DFT results

[RPBE on r2SCAN+rVV10 geometries] a shorted capacitor of wurtzite AlN (0001) between Ag(001) electrodes, 8 cation planes thick, fcc Ag strained to fit the film, abrupt single-domain model (remark: the same calculation in HSE06 missed its lab check; the electrode is strained by up to 7.0%; an electrode reconstructed): electron barrier (interface that the polarization points away from) = 3.51 eV, electron barrier (interface that the polarization points toward) = 2.11 eV, hole barrier (interface that the polarization points away from) = 0.79 eV, hole barrier (interface that the polarization points toward) = 2.19 eV
[LDA on r2SCAN+rVV10 geometries] shorted metal/ferroelectric/metal capacitor with a tetragonal PbTiO3 (001) film (space group P4mm) between a SrO-ended SrRuO3(001) bottom contact and an Ir(001) top contact, 17 cation planes, TiO2-terminated, cubic perovskite SrRuO3 and fcc Ir electrodes strained to the film, abrupt single-domain model, P down, away from the top interface (remark: the same calculation in HSE06 missed its lab check; carriers spilled into the film in r2SCAN+rVV10, so barriers and fields reflect a pinned band edge, not the interface): electron barrier (interface that the polarization points away from) = 0.36 eV, electron barrier (interface that the polarization points toward) = -0.33 eV, hole barrier (interface that the polarization points away from) = 1.24 eV, hole barrier (interface that the polarization points toward) = 1.93 eV
[PBEsol on r2SCAN+rVV10 geometries] (001)-oriented polar orthorhombic Hf0.5Zr0.5O2 (space group Pca2_1) between short-circuited titanium-terminated TiN(111) electrodes, ordered-alloy film 8 cation planes thick, rock-salt TiN strained to match it, abrupt single-domain model, polarization from the cubic fluorite reference, top interface with Al taking the metal sites of the electrode's first plane, P pointing away from the top interface (remark: the same calculation in HSE06 missed its lab check; the film became distorted at an interface): electron barrier (interface that the polarization points away from) = 0.66 eV, electron barrier (interface that the polarization points toward) = 0.31 eV, hole barrier (interface that the polarization points away from) = 3.35 eV, hole barrier (interface that the polarization points toward) = 3.70 eV
[PBEsol on r2SCAN+rVV10 geometries] short-circuited ZrN(111)/wz-Ga0.67Sc0.33N(0001)/ZrN(111) heterostructure with each electrode terminated by its Zr plane, monodomain ordered-alloy slab of 8 cation planes, minority cations forming zigzag chains, NaCl-structure ZrN strained to be commensurate with the slab (remark: the same calculation in HSE06 missed its lab check; an interface reacted; carriers spilled into the film in r2SCAN+rVV10, so barriers and fields reflect a pinned band edge, not the interface): electron barrier (interface that the polarization points away from) = -0.06 eV, electron barrier (interface that the polarization points toward) = 1.12 eV, hole barrier (interface that the polarization points away from) = 3.08 eV, hole barrier (interface that the polarization points toward) = 1.90 eV
[LDA on r2SCAN+rVV10 geometries] shorted capacitor of wurtzite Al0.67Sc0.33N (0001) on Mo(110) and under Ru(0001), 8 cation planes thick, ordered alloy with zigzag chains of the rarer cation, bcc Mo and hcp Ru strained to fit the film, abrupt single-domain model, polarized toward the top interface (remark: the same calculation in HSE06 missed its lab check): electron barrier (interface that the polarization points away from) = 0.80 eV, electron barrier (interface that the polarization points toward) = 1.29 eV, hole barrier (interface that the polarization points away from) = 2.02 eV, hole barrier (interface that the polarization points toward) = 1.53 eV
[HSE06 band edges on the r2SCAN+rVV10 line-up] (001)-oriented polar orthorhombic HfO2 (space group Pca2_1) between short-circuited nitrogen-terminated TiN(111) electrodes, monodomain film of 8 cation layers, rocksalt TiN electrodes strained to the film lattice, sharp interfaces, P relative to cubic fluorite (remark: this method missed its lab check; an electrode reconstructed): electron barrier (interface that the polarization points away from) = 3.34 eV, electron barrier (interface that the polarization points toward) = 5.23 eV, hole barrier (interface that the polarization points away from) = 2.91 eV, hole barrier (interface that the polarization points toward) = 1.01 eV
[LDA on r2SCAN+rVV10 geometries] a shorted capacitor of polar (Pca21) Hf0.5Zr0.5O2 (001) between Au(110) electrodes, 8 cation planes thick, ordered alloy, fcc Au strained to fit the film, abrupt single-domain model, polarization counted from cubic fluorite (remark: the same calculation in HSE06 missed its lab check; the electrode is strained by up to 6.0%; an electrode reconstructed): electron barrier (interface that the polarization points away from) = 2.66 eV, electron barrier (interface that the polarization points toward) = 2.71 eV, hole barrier (interface that the polarization points away from) = 1.40 eV, hole barrier (interface that the polarization points toward) = 1.34 eV
[TASK on r2SCAN+rVV10 geometries] a shorted capacitor of polar (Pca21) Hf0.5Zr0.5O2 (001) between RuAl(110) electrodes, 8 cation planes thick, ordered alloy, CsCl-type RuAl strained to fit the film, abrupt single-domain model, polarization counted from cubic fluorite, with 1/2 O removed and 1/2 N added for each outermost cation at its top interface, polarized toward the top interface (remark: the same calculation in HSE06 missed its lab check): electron barrier (interface that the polarization points away from) = 1.97 eV, electron barrier (interface that the polarization points toward) = 2.02 eV, hole barrier (interface that the polarization points away from) = 3.37 eV, hole barrier (interface that the polarization points toward) = 3.32 eV
[RPBE on r2SCAN+rVV10 geometries] LaNiO3(001)/Pca2_1-HfO2(001)/LaNiO3(001) heterostructure in short circuit with LaO electrode termination at both interfaces, film of 8 cation planes, cubic perovskite LaNiO3 strained to match the film, sharp interfaces with a single domain, polarization referenced to cubic fluorite (remark: the same calculation in HSE06 missed its lab check; the electrode is strained by up to 6.6%; an electrode reconstructed): electron barrier (interface that the polarization points away from) = 3.12 eV, electron barrier (interface that the polarization points toward) = 2.80 eV, hole barrier (interface that the polarization points away from) = 1.40 eV, hole barrier (interface that the polarization points toward) = 1.72 eV
[r2SCAN+rVV10] a shorted capacitor of polar (Pca21) Hf0.5Zr0.5O2 (001) between Ta-ended TaN(111) electrodes, 8 cation planes thick, ordered alloy, rock-salt TaN strained to fit the film, abrupt single-domain model, polarization counted from cubic fluorite, with 1/2 O removed and 1/2 N added for each outermost cation at its top interface, polarized toward the top interface (remark: the same calculation in HSE06 missed its lab check; an electrode reconstructed; a band edge is near the Fermi level in r2SCAN+rVV10, so carriers may spill into the film; electrons in the film probably pin an interface's barrier): electron barrier (interface that the polarization points away from) = 0.94 eV, electron barrier (interface that the polarization points toward) = 0.18 eV, hole barrier (interface that the polarization points away from) = 3.65 eV, hole barrier (interface that the polarization points toward) = 4.42 eV
[r2SCAN+rVV10] a shorted capacitor of polar (Pca21) Hf0.5Zr0.5O2 (001) between W(110) electrodes, 8 cation planes thick, ordered alloy, bcc W strained to fit the film, abrupt single-domain model, polarization counted from cubic fluorite, with Ti in place of the metal of the electrode's first plane at its top interface, polarized away from the top interface (remark: the same calculation in HSE06 missed its lab check): electron barrier (interface that the polarization points away from) = 1.16 eV, electron barrier (interface that the polarization points toward) = 2.05 eV, hole barrier (interface that the polarization points away from) = 3.47 eV, hole barrier (interface that the polarization points toward) = 2.58 eV
[PBEsol on r2SCAN+rVV10 geometries] short-circuited TiN(001)/PbZr0.5Ti0.5O3(001)/TiN(001) heterostructure with PbZr0.5Ti0.5O3 in the tetragonal P4mm phase, 16 cation planes thick, ending in (Zr,Ti)O2 below and PbO above, ordered alloy, rock-salt TiN strained to fit the film, abrupt single-domain model, polarized away from the top interface (remark: the same calculation in HSE06 missed its lab check; the electrode is strained by up to 5.5%; sensitive to spin; carriers spilled into the film in r2SCAN+rVV10, so barriers and fields reflect a pinned band edge, not the interface; electrons in the film probably pin an interface's barrier): electron barrier (interface that the polarization points away from) = 0.04 eV, electron barrier (interface that the polarization points toward) = -0.29 eV, hole barrier (interface that the polarization points away from) = 2.35 eV, hole barrier (interface that the polarization points toward) = 2.68 eV
[TASK on r2SCAN+rVV10 geometries] slab of Pca2_1 Hf0.5Zr0.5O2(111) in contact on both sides with the (111) surface of short-circuited rhodium electrodes, 6 cation planes thick, ordered alloy, fcc Rh strained to fit the film, abrupt single-domain model, polarization counted from cubic fluorite, with 1/2 O added for each outermost cation at its top interface, polarized away from the top interface (remark: the same calculation in HSE06 missed its lab check): electron barrier (interface that the polarization points away from) = 3.13 eV, electron barrier (interface that the polarization points toward) = 2.62 eV, hole barrier (interface that the polarization points away from) = 2.17 eV, hole barrier (interface that the polarization points toward) = 2.68 eV
[RPBE on r2SCAN+rVV10 geometries] short-circuited WN(0001)/ZnO(0001)/WN(0001) capacitor with a wurtzite film and W-terminated electrodes, 8 cation planes thick, NiAs-type WN strained to fit the film, single domain (remark: the same calculation in HSE06 missed its lab check; an interface reacted; carriers spilled into the film in r2SCAN+rVV10, so barriers and fields reflect a pinned band edge, not the interface): electron barrier (interface that the polarization points away from) = 0.11 eV, electron barrier (interface that the polarization points toward) = -1.35 eV, hole barrier (interface that the polarization points away from) = 0.81 eV, hole barrier (interface that the polarization points toward) = 2.27 eV
[HSE06 band edges on the r2SCAN+rVV10 line-up] a shorted capacitor of polar (Pca21) ZrO2 (001) between W(110) electrodes, 8 cation planes thick, bcc W strained to fit the film, abrupt single-domain model, polarization counted from cubic fluorite, with 1/2 N added for each outermost cation at its top interface, polarized away from the top interface (remark: this method missed its lab check): electron barrier (interface that the polarization points away from) = 1.90 eV, electron barrier (interface that the polarization points toward) = 2.30 eV, hole barrier (interface that the polarization points away from) = 3.66 eV, hole barrier (interface that the polarization points toward) = 3.25 eV
[PBEsol with a finer k-mesh on r2SCAN+rVV10 geometries] short-circuited TaC(111)/wz-Zn0.67Mg0.33O(0001)/TaC(111) heterostructure with each electrode terminated by its Ta plane, monodomain ordered-alloy slab of 8 cation planes, minority cations forming zigzag chains, NaCl-structure TaC strained to be commensurate with the slab (remark: the same calculation in HSE06 missed its lab check; an interface reacted; a band edge is near the Fermi level in r2SCAN+rVV10, so carriers may spill into the film): electron barrier (interface that the polarization points away from) = -0.24 eV, electron barrier (interface that the polarization points toward) = -0.49 eV, hole barrier (interface that the polarization points away from) = 1.87 eV, hole barrier (interface that the polarization points toward) = 2.12 eV